Calculated properties

According to r2SCAN, GdU₄N₄S₅ (space group I4/mmm) has a Gd magnetic moment of 6.96 μ_B and a N magnetic moment of 0.13 μ_B.

According to r2SCAN, FeV₃S₆ (space group R3̄) has a Fe magnetic moment of -3.50 μ_B and a S magnetic moment of -0.12 μ_B.

According to r²SCAN+U, PbFeIn₂O₆ (space group R3) has a Pb magnetic moment of -0.10 μ_B and a Fe magnetic moment of 3.95 μ_B.

At the r²SCAN+U level, Li5NiSi2O8 (space group C2) shows a Ni magnetic moment of 1.95 μ_B.

At the r2SCAN level, BaEu₆H₂Si₃B₆O₂₆ (space group P6mm) shows a Eu magnetic moment of 5.96 μ_B.

At the r²SCAN+rVV10 level, CsNaNbBr₆ (space group P3̄1c) shows a Nb magnetic moment of 0.70 μ_B.

According to r2SCAN, Sc3CoRu2Ga3 (space group P-62m) has a Co magnetic moment of 0.79 μ_B and a Ru magnetic moment of -0.06 μ_B.

According to r²SCAN+U, Ba₂MnB₆O₁₂ (space group R3̄) has a Mn magnetic moment of 4.33 μ_B.